{"compound": "hemusite (Cu₆SnMoS₈)", "system": "strained +3.6% in shear between [110] and [001]", "method": "B3PW91", "calculated band gap [eV]": 2.1}
{"compound": "Cs2SnF2Br2Cl2", "space_group": "Fmmm", "method": "PBEsol", "ΔEf [eV/atom]": -1.9}